DFT results

CH3N(C)CH3/Ru(0001) / r²SCAN+rVV10//rev-vdW-DF2 (remark: the same calculation in rev-vdW-DF2 missed its lab check) / ΔE_form with CH4, NH3 and H2 gases as the energy reference 2.09 eV
MoCp(CO)2 adsorbed on Mo(110) precovered with 11.4 O per nm², periodic surface cell of 1.75 square nanometres / rev-vdW-DF2 (remark: this method missed its lab check on clean surfaces; the layer has a lower arrangement that the search missed) / formation energy relative to Mo(s), CH4(g), H2O(g) and H2(g) 6.60 eV / change in adsorption energy relative to the clean surface (positive = weaker binding) 1.72 eV
CH3CH2CH/Ir(111) / r²SCAN+rVV10//rev-vdW-DF2 (remark: the same calculation in rev-vdW-DF2 missed its lab check) / formation energy with CH4(g) and H2(g) as reference states 1.68 eV
+2 charge state of the peroxide created when holes self-trap in an amorphous InGaZnO4 model cooled at 270 K/ps, on atoms within a few Å of an O site at the top of the valence band, originally bonded to Ga at 1.82 Å, Zn at 1.86 Å, In at 2.24 Å, Fermi level at the conduction band minimum, against the perfect film / DD-PBE0 (remark: a learned potential made the glass; not checked against measurements, and a related check on crystals missed; one site in one model) / defect formation energy E^f[X^q] for q = +2 4.63 eV